First-principles data

| Formula | Symmetry | Case | Theory | Remark | Surface energy [J/m2] |
|---|---|---|---|---|---|
| VSb2 | I4/mcm | (101) surface, 10.5 Å film | DFT (PBEsol) | - | 0.9 |
| LaNi2Ge2 | I4/mmm | (100) surface, 8.3 Å film | DFT (PBEsol) | - | 1.4 |
| Ga5As3Sb2 | Cm | (010) surface, 6.3 Å film | DFT (PBE) | - | 0.5 |
| tetragonal LaOCl | P4/nmm | (100) surface plane, 10.3 Å slab | r2SCAN meta-GGA | - | 0.8 |
| hexagonal barium platinum antimonide BaPtSb | P-6m2 | (11-20) surface plane, 11.3 Å slab | SevenNet-l3i5 (machine-learned potential) | - | 0.5 |
| rhombohedral ordered InP<sub>0.5</sub>Sb<sub>0.5</sub> | R3m | (11-20) surface plane, 6.7 Å slab | DFT-LDA | - | 0.6 |
| rhombohedral strontium nitride Sr<sub>2</sub>N | R-3m | (11-20) surface plane, 3.8 Å slab | PET-OMat-S (machine-learned potential) | - | 0.3 |
| orthorhombic titanium vanadium silicide TiVSi<sub>2</sub> | Immm | (100) surface plane, 3.4 Å slab | r2SCAN meta-GGA | doubtful: it includes the strain energy of another functional's geometry | 1.9 |